{"formula": "barium ruthenium phosphide (BaRu₂P₂)", "sg": "I4/mmm", "xc": "DFT (r2SCAN)", "formation energy per atom [eV per atom]": -1.08}